Formula & Space group & System & Theory & Remark & Formation energy [eV] \\
\hline
Mg2ZnO3 & Cc & neutral Zn vacancy, 36-atom cell, from the pure elements & DFT (PBEsol) & - & 6.33 \\
Al$_{3}$Ga$_{3}$As$_{5}$Sb & P3m1 & neutral As vacancy defect (site 2 of 5), supercell size: 36 atoms, reference: pure elements & PBE+D3 & doubtful: it includes the strain energy of another functional's geometry & 4.07 \\
zinc-blende GaSb & F$\bar{4}$3m & neutral Ga vacancy defect, gallium-rich, 32 atoms/cell & SevenNet-0+D3(BJ) (machine-learned potential) & - & 1.07 \\
MgGeO3 & R32 & neutral Ge vacancy, 40-atom cell, from the pure elements & MACE-MPA-0 (machine-learned potential) & - & 9.71 \\
GaAlB$_{2}$P$_{4}$ & P3m1 & neutral Ga antisite on the B site (site 2 of 2), supercell size: 32 atoms, reference: pure elements & DFT (PBEsol) & - & -0.48 \\
NbTiZrN$_{3}$ & Imm2 & neutral N vacancy defect (site 1 of 3), supercell size: 30 atoms, reference: pure elements & DFT (PBEsol) & - & 2.69 \\
Nb$_{2}$TaC$_{3}$ & I4/mmm & neutral C vacancy defect (next to 2 Nb and 4 Ta), supercell size: 30 atoms, reference: pure elements & DFT (r2SCAN) & - & 0.72 \\
Al$_{4}$GaAs$_{5}$ & Cm & neutral As vacancy defect (site 2 of 5), supercell size: 30 atoms, reference: pure elements & DFT (PBE) & - & 3.76 \\
SnSiO4 & Pc & neutral O vacancy (site 2 of 4), 24-atom cell, from the pure elements & SevenNet-0 (machine-learned potential) & - & 5.17 \\
TiZrH$_{2}$ & Pmmm & neutral Zr antisite on the Ti site, supercell size: 32 atoms, reference: pure elements & DFT (PBEsol) & - & -0.06 \\
tetragonal CsAuCl3 perovskite & I4/mmm & neutral Cu interstitial, 30-atom cell, from the pure elements & PET-OMat-S+D3(BJ) (machine-learned potential) & - & 0.66 \\
GaAs & R-3m & neutral Ga vacancy, 28-atom cell, As-rich & DFT (r2SCAN) & - & 1.93 \\
Ga$_{2}$AsSb & P3m1 & neutral Ga self-interstitial, supercell size: 36 atoms, reference: pure elements & PET-OMat-S (machine-learned potential) & - & 1.17 \\
TiSi$_{3}$C$_{4}$ & Pmm2 & neutral Ti vacancy defect, supercell size: 32 atoms, reference: pure elements & DFT (PBEsol) & - & 6.42 \\
Ge$_{3}$SiO$_{8}$ & P2/m & neutral Si antisite on the Ge site (site 1 of 2), supercell size: 48 atoms, reference: pure elements & DFT (PBE) & doubtful & -2.64 \\
Au$_{2}$Ba$_{3}$ & R$\bar{3}$ & neutral Ba vacancy defect (4-fold site), barium-rich, 30 atoms/cell & PET-MAD-S 1.6 (machine-learned potential) & - & 1.54 \\